Simulation summary

ilmenite-type magnesium metastannate [No. 148], Mg_i, optimal growth conditions for forming the defect by r2SCAN with HSE06 band edges (remark: further charges may be stable) → formation energy at the VBM for charge state +2 -3.73 eV
Ga3AlN4 [Pm], Mg on Ga's site, site 1a at 0.5 0 0.67, in the growth that favours it most by r2SCAN with HSE06 band edges (remark: further charges may be stable) → formation energy at the VBM for charge state 0 2.02 eV, formation energy at the VBM for charge state -1 2.52 eV
zinc-blende Ge0.5Si0.5, Co_Si, optimal growth conditions for forming the defect by r2SCAN with HSE06 band edges → formation energy at the VBM for charge state +1 2.90 eV, formation energy at the VBM for charge state 0 2.90 eV, formation energy at the VBM for charge state -1 3.39 eV, formation energy at the VBM for charge state -2 4.68 eV, formation energy at the VBM for charge state -3 6.16 eV
BaAl4S7 [No. 31], F_S, Wyckoff site 2a, (x, y, z) = (0, 0.86, 0.52), atomic chemical potentials minimizing the defect formation energy by r2SCAN with HSE06 band edges → formation energy at the VBM for charge state +1 -1.61 eV, formation energy at the VBM for charge state -1 4.68 eV
Au3ScO6 [No. 2], O_i, equilibrated with the crystal's decomposition phases by r2SCAN with HSE06 band edges (remark: further charges may be stable) → formation energy at the VBM for charge state 0 2.01 eV, formation energy at the VBM for charge state -1 4.08 eV, formation energy at the VBM for charge state -2 6.64 eV
MgIn2SnAs4 [No. 121], Sn_In, optimal growth conditions for forming the defect by r2SCAN+rVV10 with HSE06 band edges → formation energy at the VBM for charge state +1 -0.62 eV, formation energy at the VBM for charge state 0 0.29 eV
olivine-type Mg2SiSe4, Si_Mg, Wyckoff site 4a, (x, y, z) = (0, 0, 0), atomic chemical potentials minimizing the defect formation energy by r2SCAN with HSE06 band edges → formation energy at the VBM for charge state +2 -0.72 eV, formation energy at the VBM for charge state +1 0.23 eV, formation energy at the VBM for charge state 0 1.53 eV, formation energy at the VBM for charge state -1 4.86 eV, formation energy at the VBM for charge state -2 8.08 eV
Ba4MgSi2N6 [Fddd], Al on Mg's site, in the growth that favours it most by r2SCAN with HSE06 band edges → formation energy at the VBM for charge state +1 -0.79 eV